First-principles data

HfZrO4 (HZO) [#7], point defect Pt_Hf, N↑ − N↓ equivalent to 1 μB at q = -3 and 0 μB at q = -4; HISS (remark: it has rearranged away from the named sites; one charge is never the lowest (negative U); one vibration describes it poorly; such values missed their lab check); mean number of phonons emitted (Huang–Rhys factor) on relaxing in charge state -3 from the charge -4 geometry: 100; effective phonon energy ħΩ in charge state -3, along the -3/-4 configuration coordinate: 14 meV; mean number of phonons emitted (Huang–Rhys factor) on relaxing in charge state -4 from the charge -3 geometry: 74; effective phonon energy ħΩ in charge state -4, along the -3/-4 configuration coordinate: 19 meV
monoclinic HfO2 [P21/c], P on O's site, on the O site with 3 Hf neighbours at a mean 2.08 Å, net spin 1 μB at charge +6 and 0 μB at charge +5, in a metastable form at charge +5; DD-r2SCAN (remark: it has rearranged away from the named sites; one charge is never the lowest (negative U); an unsure charge correction; one vibration describes it poorly; such values missed their lab check); mean number of phonons emitted (Huang–Rhys factor) on relaxing in charge state +6 from the charge +5 geometry: 51; effective phonon energy ħΩ in charge state +6, along the +6/+5 configuration coordinate: 41 meV; mean number of phonons emitted (Huang–Rhys factor) on relaxing in charge state +5 from the charge +6 geometry: 74; effective phonon energy ħΩ in charge state +5, along the +6/+5 configuration coordinate: 29 meV; photoluminescence linewidth at 0 K for recombination of a conduction-band electron with the defect in charge state +6: 0.44 eV
monoclinic zirconia [#14], point defect Ru_Zr, N↑ − N↓ equivalent to 0 μB at q = -2 and 1 μB at q = -3; HISS (remark: a lower electronic state was found; one charge is never the lowest (negative U); one vibration describes it poorly; from an extrapolated curve; such values missed their lab check); mean number of phonons emitted (Huang–Rhys factor) on relaxing in charge state -3 from the charge -2 geometry: 84
α-alumina [#167], point defect Ir_i, N↑ − N↓ equivalent to 0 μB at q = -1 and 1 μB at q = -2; r²SCAN (remark: the same atoms are lower as another defect; one vibration describes it poorly; such values missed their lab check); mean number of phonons emitted (Huang–Rhys factor) on relaxing in charge state -1 from the charge -2 geometry: 81; effective phonon energy ħΩ in charge state -1, along the -1/-2 configuration coordinate: 29 meV; effective phonon energy ħΩ in charge state -2, along the -1/-2 configuration coordinate: 29 meV; free-to-bound emission linewidth at 0 K (hole capture in charge state -2): 0.59 eV
α-quartz silica, point defect Na_i, M_tot = 1 μ_B at q = 0, M_tot = 0 μ_B at q = -1, metastable state at q = -1; HISS (remark: one charge is never the lowest (negative U); one vibration describes it poorly; such values missed their lab check); mean number of phonons emitted (Huang–Rhys factor) on relaxing in charge state 0 from the charge -1 geometry: 100; effective phonon energy ħΩ in charge state 0, along the 0/-1 configuration coordinate: 35 meV; mean number of phonons emitted (Huang–Rhys factor) on relaxing in charge state -1 from the charge 0 geometry: 38; effective phonon energy ħΩ in charge state -1, along the 0/-1 configuration coordinate: 50 meV; free-to-bound emission linewidth at 0 K (hole capture in charge state -1): 0.63 eV
InGaZnO4 (IGZO) [#10], point defect S_O, cation-ordered structure, O site coordinated by 2 Ga + 2 Zn, average distance 2.03 Å, total magnetic moment 0 μB for q = +2 and 1 μB for q = +1, metastable configuration for q = +2; HSE (remark: one charge is never the lowest (negative U); a lower electronic state was found; one vibration describes it poorly; such values missed their lab check); mean number of phonons emitted (Huang–Rhys factor) on relaxing in charge state +2 from the charge +1 geometry: 45; effective phonon energy ħΩ in charge state +2, along the +2/+1 configuration coordinate: 36 meV; effective phonon energy ħΩ in charge state +1, along the +2/+1 configuration coordinate: 21 meV
MgO (magnesium oxide), point defect S_O, N↑ − N↓ equivalent to 0 μB at q = +2 and 1 μB at q = +1; r²SCAN (remark: the spin is unsure; one charge would lose its carrier to a band; one vibration describes it poorly; from an extrapolated curve; such values missed their lab check); mean number of phonons emitted (Huang–Rhys factor) on relaxing in charge state +2 from the charge +1 geometry: 10
Si (silicon), point defect v_Si, N↑ − N↓ equivalent to 1 μB at q = -1 and 0 μB at q = -2; HSE (remark: the spin is unsure; one vibration describes it poorly; such values missed their lab check); mean number of phonons emitted (Huang–Rhys factor) on relaxing in charge state -1 from the charge -2 geometry: 15; effective phonon energy ħΩ in charge state -1, along the -1/-2 configuration coordinate: 15 meV; mean number of phonons emitted (Huang–Rhys factor) on relaxing in charge state -2 from the charge -1 geometry: 21; effective phonon energy ħΩ in charge state -2, along the -1/-2 configuration coordinate: 19 meV; free-to-bound emission linewidth at 0 K (hole capture in charge state -2): 0.04 eV